Computed values

compound  symmetry  case  functional  remark  formation enthalpy [eV]
tantalum metal  Im-3m  neutral H in an interstitial position, vs. pure elements, 32 atoms/cell  DFT (PBE)  -  -0.3
Si6GeC5  P31m  neutral C-on-Si antisite (site 1 of 3), 36-atom cell, from the pure elements  RPBE+D3  doubtful: it includes the strain energy of another functional's geometry  3.9
ordered Sn0.75Ge0.25O2  P2/m  neutral O vacancy defect (site 1 of 4), vs. pure elements, 24 atoms/cell  LAK  doubtful: it includes the strain energy of another functional's geometry  4.9
Ta3VO10  Amm2  neutral Ta vacancy defect (site 3 of 3), vs. pure elements, 28 atoms/cell  DFT (PBE)  -  17.3
Hf3ZrCN3  I4mm  neutral N vacancy defect (next to 4 Hf and 2 Zr), vs. pure elements, 32 atoms/cell  DFT (PBE)  -  3.5
tetragonal WSi2  I4/mmm  neutral W vacancy, 27-atom cell, W-rich  SevenNet-l3i5 (machine-learned potential)  -  2.9
InGaAl4N6  Cm  neutral N vacancy defect (site 3 of 6), vs. pure elements, 36 atoms/cell  DFT (PBE)  -  4.8
ScCd3  P63/mmc  neutral Cd self-interstitial, 24-atom cell, Cd-rich growth conditions  DFT-LDA  doubtful: it includes the strain energy of another functional's geometry  1.4
BP  P63/mmc  neutral B vacancy, 48-atom cell, P-rich  MACE-MPA-0 (machine-learned potential)  doubtful: it includes the strain energy of another functional's geometry  2.2
Hf4Zr4C3N5  P1  neutral Zr vacancy defect (site 2 of 4), vs. pure elements, 32 atoms/cell  MACE-MPA-0 (machine-learned potential)  -  4.3
Co2NiAl3  P-3m1  neutral Ni vacancy defect, vs. pure elements, 36 atoms/cell  r2SCAN+rVV10  doubtful: it includes the strain energy of another functional's geometry  2.1
WPCl  -  neutral W-on-P antisite in a sheet, 36-atom cell, from the pure elements  PET-OMat-S (machine-learned potential)  -  2.7
ordered PbZr0.5Ti0.5O3  Imm2  neutral antisite Ti on the Zr sublattice, vs. pure elements, 40 atoms/cell  r2SCAN meta-GGA  doubtful: it includes the strain energy of another functional's geometry  1.0
ordered WSe0.25S1.75  Cm  neutral S vacancy defect (site 5 of 7), vs. pure elements, 24 atoms/cell  r2SCAN+rVV10  doubtful: it includes the strain energy of another functional's geometry  3.5
zinc-blende ZnS  F-43m  neutral Zn vacancy, 32-atom cell, Zn-rich  r2SCAN meta-GGA  -  4.6
beta-indium monoselenide  -  neutral In vacancy defect, +1.5% biaxial (0001) strain, 32-atom supercell, In-rich conditions  PBE+D3(BJ)  -  2.6
Ca6HfO8  Fm-3m  neutral O interstitial, 30-atom cell, from the pure elements  MACE-MPA-0 (machine-learned potential)  -  0.8
aluminum arsenide  I-4m2  neutral As vacancy defect, -1% biaxial (001) strain, 32-atom supercell, Al-rich conditions  DFT-LDA  doubtful: it includes the strain energy of another functional's geometry  3.1
ZrTa3C4  Pm-3m  neutral C vacancy (next to 6 Ta), 32-atom cell, from the pure elements  PET-MAD-S 1.6 (machine-learned potential)  -  0.8
Rh2CdSn  Fm-3m  neutral Cd vacancy defect, vs. pure elements, 32 atoms/cell  DFT (PBEsol)  -  0.8
TiTaCN  R3m  neutral N vacancy defect, vs. pure elements, 28 atoms/cell  r2SCAN meta-GGA  -  2.4
aluminium niobate  Pbcn  neutral O self-interstitial, vs. pure elements, 48 atoms/cell  r2SCAN+D3(BJ)-ATM  doubtful: it includes the strain energy of another functional's geometry  2.6
ordered MgGe0.5Si0.5O3  R3  neutral Ge vacancy defect, vs. pure elements, 40 atoms/cell  DFT-LDA  doubtful: it includes the strain energy of another functional's geometry  11.0
reidite (zirconium orthosilicate)  -  neutral Zr vacancy defect, vs. pure elements, 24 atoms/cell  PET-OMat-S (machine-learned potential)  -  16.3
bcc iron  Im-3m  neutral C in an interstitial position, vs. pure elements, 32 atoms/cell  DFT (PBE)  doubtful  0.8
PdAu3  I4/mmm  neutral O in an interstitial position, 32-atom cell, Au-rich growth conditions  r2SCAN meta-GGA  doubtful: it includes the strain energy of another functional's geometry  2.4
Zr2NbMoN4  Pmm2  neutral Mo vacancy defect, vs. pure elements, 32 atoms/cell  DFT-LDA  -  0.8
Mg2AsBr  R3m  neutral Mg vacancy defect (3-fold site), vs. pure elements, 28 atoms/cell  MACE-MPA-0 (machine-learned potential)  -  2.9
GeSi2N4  R3m  neutral N vacancy (site 3 of 4), 28-atom cell, from the pure elements  PET-OMat-S (machine-learned potential)  -  3.5
Hf4SSe6Te  Pm  neutral Te interstitial, 24-atom cell, from the pure elements  PET-OMat-S+D3(BJ) (machine-learned potential)  -  2.7
TiNi6Al  P4/mmm  neutral Ti vacancy, 32-atom cell, from the pure elements  DFT (PBE)  -  4.1
ordered Ge0.1Si0.9  R3m  neutral Si vacancy defect (site 6 of 9), 40-atom cell, Ge-rich growth conditions  PET-OMAD-S (machine-learned potential)  -  3.0